First-principles data

Compound; Space group; Case; Functional; Remark; E_f [eV]
In5AlN5As; P1; neutral In vacancy (site 1 of 5), 24-atom cell, from the pure elements; mBEEF; doubtful: it includes the strain energy of another functional's geometry; 1.58
Cu4 Ga1 Y1; Cmmm; neutral Cu vacancy (V_{Cu}) (6-fold site), 36-atom cell, from the pure elements; PET-OMat-S (machine-learned potential); -; 0.80